Simulation summary

RbRa2BiO5 in Immm was studied in HSE06, where its calculated least direct gap equals 2.68 eV, its calculated band gap with spin-orbit coupling equals 2.59 eV and its calculated least direct gap with spin-orbit coupling equals 2.66 eV.

ZnGeF₆ in R3̄, no. 148 was studied in r2SCAN, where its electron density of states mass equals 0.54 m_e, its effective density of conduction states at 300 K equals 9.9e+18 per cm³, its hole mass equals 7.0 m_e, its hole density of states mass equals 23 m_e, its effective density of valence states at 300 K equals 2.7e+21 per cm³ and its distance to the next valence band equals 0.00 eV.

Within r2SCAN, Ca4In3Al in P4/mmm is found to have a states at the Fermi level per eV per atom of its element (Ca 3d) of 0.30, a states at the Fermi level per eV per atom of its element (In 5s) of 0.040, a states at the Fermi level per eV per atom of its element (In 5p) of 0.44 and a states at the Fermi level per eV per atom of its element (Al 3p) of 0.45.

Ca2RhPdP2 in Pmc21 was studied in r2SCAN, where its unscreened plasma energy of free electrons equals 2.63 eV, its least unscreened plasma energy over polarisations equals 2.18 eV, its lowest plasmon equals 15.56 eV, its sunlight absorbed by an opaque piece equals 56 %, its daylight through a 10 nm film equals 31 % and its width of hyperbolic range equals 0.00 eV.

Sc₆IrGa₃ in P2₁/m, no. 11 was studied in r2SCAN, where its states at the Fermi level per eV per atom of its element (Sc 3d) equals 0.62, its states at the Fermi level per eV per atom of its element (Ir 5d) equals 0.22, its states at the Fermi level per eV per atom of its element (Ga 4s) equals 0.027 and its states at the Fermi level per eV per atom of its element (Ga 4p) equals 0.22.

Within r2SCAN, BaAg₂GaGe in P4/nmm, no. 129 is found to have an absorption of a small sphere in water (400 to 700 nm) of 31 μm²/μm³ and an absorption of a small sphere in water (700 to 1350 nm) of 5.5 μm²/μm³.

Sr₃Ni₄Zn₄ in I4̄3m, no. 217 was studied in r2SCAN, where its colour CIELAB (L*) equals 78, its colour CIELAB (a*) equals 0.00, its colour CIELAB (b*) equals 7 and its colour CIELAB (C*) equals 7.

Within r2SCAN, TiTa₂Ge₂ in P4/mbm, no. 127 is found to have an interband ε2 (3 eV) of 15 and an interband ε2 (5 eV) of 11.

Within r²SCAN shifted to the HSE06 gap, Gd₃YV₄O₁₆ in C222, no. 21 is found to have a refractive index at 589 nm (along a) of 2.21, a refractive index at 589 nm (along b) of 2.03 and a refractive index at 589 nm (along c) of 2.03.

Within r²SCAN+U+rVV10, MnS₂O₆F₂ in P3̄, no. 147 is found to have a bulk over shear modulus of 1.48, a longitudinal sound speed of 3.71 km/s, a transverse sound speed of 2.21 km/s, a mean sound speed of 2.45 km/s, a Debye temperature of 304 K and a minimum lattice thermal conductivity of 0.79 W/(m K).

Ce₃Pd₃Bi₄ in I4̄3d, no. 220 was studied in r²SCAN+rVV10, where its electrons per atom (filled shells, Bi 6s) equals 1.7, its band centre from the Fermi level (filled shells, Bi 6s) equals -10.82 eV, its electrons per atom (filled shells, Bi 6p) equals 3.4 and its band centre from the Fermi level (filled shells, Bi 6p) equals -2.36 eV.

Within r²SCAN with spin–orbit coupling, Ag₂PbHgBr₆ in R3, no. 146 is found to have a valence spin splitting of 10 meV, a valence spin splitting coefficient α of 0.07 eV Å, a conduction spin splitting of 10 meV and a conduction spin splitting coefficient α of 0.18 eV Å.

NaZn4As3 in P63/mmc was studied in r2SCAN, where its nearest neighbours (Zn–As) equals 2.41 Å and its nearest neighbours (Na–As) equals 3.07 Å.

Within r²SCAN+U, RbNa₂PuF₆ in R3, no. 146 is found to have an electrons per atom (filled shells, Rb 4p) of 6.0, a band centre from the valence band top (filled shells, Rb 4p) of -10.58 eV, an electrons per atom (filled shells, Pu 6d) of 1.0, a band centre from the valence band top (filled shells, Pu 6d) of -5.43 eV, an electrons per atom (filled shells, Pu 5f) of 5.2 and a band centre from the valence band top (filled shells, Pu 5f) of -0.42 eV.

Within r2SCAN, CaMg₂TeO₆ in R3, no. 146 is found to have an electrons per atom (filled shells, Te 5s) of 0.7, a band centre from the valence band top (filled shells, Te 5s) of -8.70 eV, an electrons per atom (filled shells, Te 5p) of 1.2, a band centre from the valence band top (filled shells, Te 5p) of -4.75 eV, an electrons per atom (filled shells, O 2p) of 5.2 and a band centre from the valence band top (filled shells, O 2p) of -1.84 eV.

C₈H₈Cl₂CuNO₂ in P1̄, no. 2 was studied in r²SCAN+rVV10, where its electrons per atom (filled shells, C 2p) equals 2.6, its band centre from the valence band top (filled shells, C 2p) equals -5.77 eV, its electrons per atom (filled shells, O 2p) equals 4.6, its band centre from the valence band top (filled shells, O 2p) equals -4.82 eV, its electrons per atom (filled shells, Cl 3p) equals 5.7 and its band centre from the valence band top (filled shells, Cl 3p) equals -2.23 eV.